{"compound": "wet-etch step in which aqueous OH⁻ breaks the Ga-N bond of the GaN cluster model Ga(OH)2(H2O)-NHGa(OH)2(H2O)", "system": "3 further explicit waters, etchant at 1 mol/L, hydrolysis", "method": "ωB97M-V/C-PCM//B3LYP-D4", "remark": "this method missed its lab check; includes the metal's uptake of water; the metal may hold too few waters; forms with a further bridge, which can be much lower, were left out", "ΔG(separated reactants → reactant complex) at 25 °C [kJ mol⁻¹]": -67.0, "activation free energy ΔG‡ for breaking the Ga-N bond at 25 °C (referenced to infinitely separated reactants) [kJ mol⁻¹]": -7.4, "relative free energy of the product complex (PC) at 25 °C, with the sum of the isolated reactants set to zero [kJ mol⁻¹]": -75.5}